We ran r²SCAN on La_{Y} in glassy O-Y (40 at.% Y, balance O) (mean over sites, Fermi level at the valence band's top, against double hcp La and hcp Y) (remark: the same calculation in HSE06 failed its lab check; a learned potential made the glass) and found that its formation energy (charge +1) is 0.53 eV, its formation energy (charge 0) is 0.68 eV and its formation energy (charge -1) is 4.59 eV.
We ran HSE06 on Sb_{Hf} in glassy O-Hf-Si (16.7 at.% Hf and 16.7 at.% Si, balance O) (mean over sites) (remark: this method missed its lab check; a learned potential made the glass) and found that its vertical level above valence band (charge +1 to 0) is 4.63 eV, its vertical level below conduction band (charge +1 to 0) is 1.31 eV, its vertical level above valence band (charge 0 to +1) is 1.00 eV, its vertical level below conduction band (charge 0 to +1) is 4.94 eV, its vertical level above valence band (charge 0 to -1) is 3.78 eV and its vertical level below conduction band (charge 0 to -1) is 2.16 eV.
When glassy Al0.63Li0.27B0.1O1.23 is calculated with r2SCAN+rVV10 (remark: a learned potential made the glass), the density is 2.732 g/cm³, the Young's modulus is 118.384 GPa, the mean coordination of the cations is 4.157, the mean bond length is 1.818 Å and the formation energy is -2.985 eV/atom.
When C on O's site in amorphous Si2N2O (mean over sites, Fermi level at the valence band's top, against graphite and O2 molecules) is calculated with r²SCAN (remark: the same calculation in HSE06 failed its lab check in oxides; a learned potential made the glass), the formation energy (charge +2) is 7.64 eV, the formation energy (charge +1) is 7.39 eV, the formation energy (charge 0) is 7.97 eV, the formation energy (charge -1) is 9.44 eV and the formation energy (charge -2) is 11.93 eV.
We ran r2SCAN+rVV10 on glassy hafnium lutetium aluminum oxynitride (Lu/(Hf+Lu+Al) = 0.16, Al/(Hf+Lu+Al) = 0.11, N/(N+O) = 0.5) (remark: a learned potential made the glass; this method failed its lab check; its conductivities tend to be low) and found that its Allen-Feldman thermal conductivity (100 K) is 0.391 W/(m K), its Allen-Feldman thermal conductivity (150 K) is 0.523 W/(m K), its Allen-Feldman thermal conductivity (200 K) is 0.627 W/(m K), its Allen-Feldman thermal conductivity (250 K) is 0.705 W/(m K), its Allen-Feldman thermal conductivity (400 K) is 0.836 W/(m K) and its Allen-Feldman thermal conductivity (500 K) is 0.878 W/(m K).
We ran r²SCAN on glassy silicon lanthanum yttrium oxynitride (La/(Si+La+Y) = 0.4, Y/(Si+La+Y) = 0.1, N/(N+O) = 0.21) (remark: a learned potential made the glass) and found that its theoretical gap with tail states is 3.681 eV.
We ran r²SCAN on glassy Y0.65Sr0.3Al0.05O1.35 (remark: a learned potential made the glass) and found that its static dielectric constant is 16.290.
When Ce_{Si} in glassy O-Na-Si (22.2 at.% Na and 22.2 at.% Si, balance O) (mean over sites) is calculated with HSE06 (remark: this method missed its lab check; a learned potential made the glass; HSE06 spreads holes too much in silica; only 3 of 6 sites gave a value), the vertical level above valence band (charge +1 to 0) is 2.30 eV and the vertical level below conduction band (charge +1 to 0) is 2.91 eV.
We ran r2SCAN+rVV10 on glassy Al0.35La0.35Zr0.3O1.65 (remark: a learned potential made the glass) and found that its density is 5.077 g/cm³, its Young's modulus is 103.242 GPa, its mean coordination of the cations is 5.848, its mean bond length is 2.192 Å and its formation energy is -3.558 eV/atom.
When Na_{i} in glassy O-Si (33.3 at.% Si, balance O) (mean over sites) is calculated with r²SCAN (remark: the same calculation in HSE06 failed its lab check; a learned potential made the glass), the transition level above valence band (+1/0) is 5.85 eV.
When glassy In0.65Hf0.24Zr0.11O1.68 is calculated with r2SCAN+rVV10 (remark: a learned potential made the glass; this method failed its lab check; its conductivities tend to be low), the Allen-Feldman thermal conductivity (600 K) is 0.924 W/(m K).
We ran r2SCAN+rVV10 on glassy Ge0.41Sb0.07Se0.28S0.24 (remark: a learned potential made the glass; its conductivities tend to be high) and found that its Cahill-Pohl minimum thermal conductivity at 300 K is 0.37 W/(m K), its Cahill-Pohl minimum thermal conductivity at high temperature is 0.38 W/(m K), its longitudinal speed of sound is 2.87 km/s and its transverse speed of sound is 1.58 km/s.